α-cristobalite SiO<sub>2</sub>(101) slab bearing 4.9 single silanols (≡Si-OH) per square nanometer of surface, band of the Si-O stretch of OH bonded to Hf and Si (one mode per cell) at the reacting site after the step O-HfCl3* + H2O2 → O-HfCl2(OOH)* + HCl (earlier: HfCl4 binds at O-H and loses Cl as HCl), 1.6 nm² cell
functional: HSE06-D3(BJ)
remark: such values missed their lab check in r2SCAN+rVV10; the product may have lower forms; less sure, as it couples to atoms that were held
harmonic vibrational frequency: 835 cm⁻¹